DFT results

At the LAK on r²SCAN geometries level, an O atom (bonded to 1 In and 2 Ga; 3.51 Å from the defect) at interstitial H (charge -1; as H on metal; nearest metals Zn at 1.7 Å, In at 2.1 Å, Zn at 2.9 Å, In at 2.9 Å and Ga at 3.3 Å) in amorphous InGaZnO4 of low density (4.75 g/cm³) (remark: such values missed their lab check; a learned potential made the glass; usually not the lowest form at this charge) shows a ¹⁷O quadrupolar coupling constant C_Q of 5.11 MHz.
According to PBEsol on r²SCAN geometries, an Au-on-Al substitution in nickel monoaluminide [Pm-3m, No. 221] (rich conditions defined by equilibrium with the elemental solids or by vacancy formation energies falling to zero, other intermetallic or compound phases disregarded) (remark: not checked against measurements) has a solution energy of Au under Ni-rich conditions, relative to bulk Au of -0.06 eV and a solution energy of Au under Al-rich conditions, relative to bulk Au of 1.05 eV.
At the HSE06 on r²SCAN+rVV10 geometries level, wurtzite-type Al₀.₈₃Sc₀.₁₇N with gadolinium substituted on 2.08% of the cation sites (zero external stress, single Al₃₉Sc₈GdN₄₈ SQS cell, lowest-lying free (unconstrained) switching path found, 48-f.u. cell) (remark: 4f levels left out) shows a calculated bandgap (at the transition state) of 4.3 eV.
According to transition-state theory on optB88-vdW//r²SCAN+rVV10 (no better than guessing on published processes), the initial uptake of (2,4-dimethylpentadienyl)(ethylcyclopentadienyl)ruthenium after the inhibitor acetic acid (100 Pa; a layer with a one-molecule gap in each cell wherever it stays) on bare Ru(0001) versus amorphous SiO2 with 4.1 OH per nm² (precursor at 10 Pa) (remark: r2SCAN+rVV10 missed its lab check on sticking probabilities; first steps on ideal surfaces, not a film's selectivity; one patch of a glass that a learned potential made; the slab has a lower form; this approach missed its lab check on selectivity; uptake on Ru(0001) is rough; uptake on SiO2 may be too low) has a log10 of the ratio of the uptake rate on Ru(0001) to that on SiO₂ at 150 °C of -7.4.
At the harmonic transition-state theory on RPBE//rev-vdW-DF2 level, the reaction NiCp(NO)* → Ni(cyclo[CCHCHCHCH])(NO)* + H* on Ni/Si-terminated NiSi(111) shows a base-10 logarithm of the forward reaction rate constant in s⁻¹ at 200 °C of -5.8, a base-10 logarithm of the forward reaction rate constant in s⁻¹ at 300 °C of -2.5, a base-10 logarithm of the forward reaction rate constant in s⁻¹ at 400 °C of -0.2, a log10 of the backward rate constant in site⁻¹ s⁻¹ at 300 °C and unit coverages of -1.7 and a log10 of the reaction probability per incident gas molecule at 300 °C of -8.8.
According to rev-vdW-DF2, an adlayer of AlF on Mo(111) (1.2 nm² cell) (remark: not checked against measurements; at best metastable in rev-vdW-DF2) has an integral adsorption energy per adsorbate at 12.5 nm⁻² (negative if bound) of -2.90 eV.
According to RPBE, Hf-Si divacancy in HfSi2 [Cmcm] (remark: the same calculation in r2SCAN missed its lab check on diffusion in compounds) has an effective formation energy at 300 °C and exact stoichiometry of 1.46 eV.
At the r²SCAN level, a missing Si atom in hafnium silicate [I4₁/amd, No. 141] (energetically preferred configuration in each charge state) (remark: not checked against measurements) shows a relaxation volume of the defect with charge -1, electron chemical potential at the VBM of 3.5 Å^3 and a relaxation volume of the defect with charge -1, electron chemical potential at the CBM of -0.5 Å^3.